Calculated properties

β-Ga2O3, nearest-neighbor Zn_Ga–Cl_O pair, charge +1, spin 1/2, on the Ga site with 4 O at a mean 1.84 Å and the O site with 3 Ga at a mean 1.91 Å, about C1 symmetry, nucleus: Cl with 1 Zn at 2.31 Å and 2 Ga at 2.35 to 2.37 Å, part of the defect, 3.18 Å from the atom with the most spin / r2SCAN on HSE06 geometries (remark: the isotropic part lacks core polarization; in a test radical the isotropic part was over 25% off the all-electron value) / ³⁵Cl isotropic hyperfine coupling constant: -0.43 MHz / anisotropic HFCC b for ³⁵Cl (A∥ = a_iso + 2b): 1.06 MHz
Si, nearest-neighbor Cl_i–Se_Si pair, charge 0, spin 1/2, about Cs symmetry, nucleus: Cl with 1 Si at 2.06 Å, part of the defect, 3.03 Å from the atom with the most spin / HSE06 (remark: probably depends on the cell's size; sensitive to the k-mesh; rough, as it's sensitive to the k-mesh; the isotropic part lacks core polarization; in a test radical the isotropic part was over 25% off the all-electron value) / ³⁵Cl isotropic hyperfine coupling constant: 10.2 MHz / anisotropic HFCC b for ³⁵Cl (A∥ = a_iso + 2b): 1.03 MHz
monoclinic ZrO2, nearest-neighbor Ta_Zr–Cl_O pair, charge 0, spin 1, on the O site with 3 Zr at a mean 2.09 Å, about C1 symmetry, nucleus: Cl with 1 Ta at 2.36 Å, 2 Zr at 2.44 to 2.61 Å and 3 O at 2.65 to 2.71 Å, part of the defect, 2.36 Å from the atom with the most spin / PBEsol on HSE06 geometries (remark: the isotropic part lacks core polarization; in a test radical the isotropic part was over 25% off the all-electron value) / ³⁵Cl isotropic hyperfine coupling constant: -2.02 MHz / anisotropic HFCC b for ³⁵Cl (A∥ = a_iso + 2b): -0.80 MHz
4H-SiC, vanadium-on-Si substitution paired with a Cl-on-C substitution, 4H polytype, charge +2, spin 1, on the quasi-cubic site of C and the quasi-cubic site of Si, about C3v symmetry, nucleus: Cl with 3 Si at 2.29 Å and 1 V at 2.35 Å, part of the defect, 2.35 Å from the atom with the most spin / r2SCAN on HSE06 geometries (remark: the isotropic part lacks core polarization; in a test radical the isotropic part was over 25% off the all-electron value) / ³⁵Cl isotropic hyperfine coupling constant: -6.09 MHz / anisotropic HFCC b for ³⁵Cl (A∥ = a_iso + 2b): -0.32 MHz